Calculated properties

With DFT-r2SCAN, we obtain for a CrIr/a-Al2O3 stack (remark: a learned potential made the glass) a work function of the separated electrode of 4.49 eV and a rigid work of separation of 2.05 J/m2.

With DFT-r2SCAN, we obtain for an Al3Ti/a-Al2O3 stack (remark: a learned potential made the glass) a work function of the separated electrode of 4.16 eV and a rigid work of separation of 1.55 J/m2.

With DFT-r2SCAN, we obtain for a HfSr/a-HfO2 stack (remark: a learned potential made the glass) a work function of the separated electrode of 2.63 eV and a rigid work of separation of 2.55 J/m2.

Calculations on a CrRu/a-Al2O3 stack with DFT-r2SCAN (remark: a learned potential made the glass) yield a work function of the separated electrode of 4.19 eV and a rigid work of separation of 2.08 J/m2.